Computed values

Ca3AgIn3Sn2 [P-62m]
functional: r2SCAN meta-GGA
distance between the nearest silver and indium atoms: 2.95 Å
distance between the nearest indium and tin atoms: 2.99 Å
distance between the nearest calcium and silver atoms: 3.17 Å

ZrPd9Te2 [P4/mmm]
functional: r2SCAN meta-GGA
NN Pd–Pd separation: 2.79 Å
distance between the nearest zirconium and palladium atoms: 2.79 Å
distance between the nearest palladium and tellurium atoms: 2.82 Å

Rb2SrPaTe4 [P2/m]
functional: r2SCAN+rVV10
distance between the nearest protactinium and tellurium atoms: 3.08 Å
distance between the nearest strontium and tellurium atoms: 3.30 Å
distance between the nearest rubidium and tellurium atoms: 3.56 Å

InSb2Te4 [Cmcm]
functional: r2SCAN+rVV10
distance between the nearest indium and tellurium atoms: 2.95 Å
distance between the nearest antimony and tellurium atoms: 3.02 Å